First-principles data

Calculations on the (10-10) surface of ZrCoZn (P-62m) (17.6 Å film) with rVV10 yield a density of states within about 0.2 eV of the Fermi level of 0.830 states/eV per atom.

With r²SCAN, we obtain for the (1 0 0) facet of tetragonal TaWAu (P4/nmm) (thickness t = 8.2 Å) a density of states within about 0.2 eV of the Fermi level of 0.667 states/eV per atom.

With HSE12s, we obtain for the (1 1 0) facet of tetragonal MoNiCu2 (P4mm) (thickness t = 3.7 Å) a density of states within about 0.2 eV of the Fermi level of 0.298 states/eV per atom.

With r²SCAN, we obtain for the (0 1 0) facet of monoclinic RbKN4 (C2/m) (thickness t = 8.9 Å) a density of states within about 0.2 eV of the Fermi level of 0.715 states/eV per atom.

With HSE, we obtain for WAs2 (C2/m) a density of states within about 0.2 eV of the Fermi level of 0.266 states/eV per atom.

Calculations on the (010) surface of W4Ni3 (Cm) (5.3 Å film) with WC (remark: doubtful: the cells may differ in a second way, such as a distortion that only some of them made, so their differences needn't come from the stated change) yield a density of states within about 0.2 eV of the Fermi level of 1.009 states/eV per atom.

With HSE, we obtain for the (100) surface of CaAg4Zn2 (I4/mmm) (10.4 Å film) (remark: doubtful) a density of states within about 0.2 eV of the Fermi level of 0.369 states/eV per atom.

Calculations on orthorhombic Ag3SeF2 (Immm) with LDA yield a density of states within about 0.2 eV of the Fermi level of 0.276 states/eV per atom.

Calculations on a thin (10-10)-oriented layer of Hf6Sb2As (roughly 13 angstroms thick, using the ordered phase's crystallographic axes) with LDA yield a density of states within about 0.2 eV of the Fermi level of 0.669 states/eV per atom.

With r²SCAN, we obtain for the (0 1 0) facet of orthorhombic Ba2AuCu (Amm2) (thickness t = 9.1 Å) (remark: doubtful) a density of states within about 0.2 eV of the Fermi level of 0.821 states/eV per atom.

With r²SCAN+rVV10, we obtain for the (0 0 1) facet of orthorhombic FePd3Cu (Cmcm) (thickness t = 7.7 Å) a density of states within about 0.2 eV of the Fermi level of 0.597 states/eV per atom, a spin polarisation near the Fermi level of -56.38 % and a largest spin moment on one atom of 3.604 μB.

With EV93, we obtain for Au8Ge (I4/mmm) (remark: doubtful) a density of states within about 0.2 eV of the Fermi level of 0.301 states/eV per atom.

With HSE, we obtain for the (0 0 1) facet of tetragonal YC2 (I4/mmm) (thickness t = 15.4 Å) a density of states within about 0.2 eV of the Fermi level of 0.277 states/eV per atom.

With HSE, we obtain for the (1 0 1) facet of tetragonal Rh2CuAl3 (P4/mmm) (thickness t = 11.2 Å) a density of states within about 0.2 eV of the Fermi level of 0.254 states/eV per atom.

With r²SCAN, we obtain for the (11-20) facet of trigonal Mg6Ir2Ag (P-3m1) (thickness t = 4.5 Å) a density of states within about 0.2 eV of the Fermi level of 0.335 states/eV per atom.

Calculations on the (1 1 0) facet of cubic MgHfIr2 (Fm-3m) (thickness t = 6.7 Å) with r²SCAN (remark: doubtful) yield a density of states within about 0.2 eV of the Fermi level of 0.521 states/eV per atom.

Calculations on the (11-20) surface of TiVInC (P63mc) (6.1 Å film) with GGA-PBEsol yield a density of states within about 0.2 eV of the Fermi level of 0.670 states/eV per atom.

Calculations on the (100) surface of NbRuAu (Cmcm) (7.6 Å film) with HSE yield a density of states within about 0.2 eV of the Fermi level of 0.661 states/eV per atom.

Calculations on the (001) surface of K2NbCl2Br4 (C2/m) (11.8 Å film) with r²SCAN yield a density of states within about 0.2 eV of the Fermi level of 1.112 states/eV per atom.

Calculations on the (10-10) surface of WRu5 (P-62m) (4.1 Å film) with r²SCAN+rVV10 yield a density of states within about 0.2 eV of the Fermi level of 1.185 states/eV per atom.

Calculations on orthorhombic Au2GaSn2 (Cmc21) with r²SCAN yield a density of states within about 0.2 eV of the Fermi level of 0.240 states/eV per atom.

Calculations on tetragonal Zr6MoRh (I4/mmm) with HISS yield a density of states within about 0.2 eV of the Fermi level of 0.831 states/eV per atom.

With r²SCAN, we obtain for the (110) surface of Ni2MoGe3 (Pmc21) (9.8 Å film) a density of states within about 0.2 eV of the Fermi level of 0.442 states/eV per atom.

Calculations on the (10-11) facet of rhombohedral RuNi2Cu2 (R-3m) (thickness t = 8.8 Å) with LDA yield a density of states within about 0.2 eV of the Fermi level of 1.195 states/eV per atom.

With LDA, we obtain for the (1 1 0) facet of B2 ScZn (Pm-3m) (thickness t = 11.7 Å) a density of states within about 0.2 eV of the Fermi level of 1.089 states/eV per atom.

Calculations on the (110) surface of Ti5MnRh4 (P4/mmm) (8.4 Å film) with GGA-PBEsol yield a density of states within about 0.2 eV of the Fermi level of 0.847 states/eV per atom.

Calculations on the (1 1 0) facet of tetragonal AgCu3 (P4/mmm) (thickness t = 7.6 Å) with LDA (remark: doubtful) yield a density of states within about 0.2 eV of the Fermi level of 0.338 states/eV per atom.

Calculations on the (11-20) facet of trigonal MgLaNi2Ga2 (P-3m1) (thickness t = 8.4 Å) with HSE yield a density of states within about 0.2 eV of the Fermi level of 0.587 states/eV per atom.

Calculations on the (001) surface of LaBi2Sb2 (Cmcm) (9.5 Å film) with LDA (remark: doubtful) yield a density of states within about 0.2 eV of the Fermi level of 0.345 states/eV per atom.

With HSE, we obtain for the (001) surface of LaNi4In6 (I-42m) (4.7 Å film) a density of states within about 0.2 eV of the Fermi level of 0.354 states/eV per atom.

With r²SCAN, we obtain for the (001) surface of YScSb2 (Pmmn) (8.4 Å film) a density of states within about 0.2 eV of the Fermi level of 0.107 states/eV per atom.

With r²SCAN+rVV10, we obtain for the (1 1 0) facet of monoclinic Y8FeGa2 (C2/m) (thickness t = 14.3 Å) a density of states within about 0.2 eV of the Fermi level of 1.002 states/eV per atom.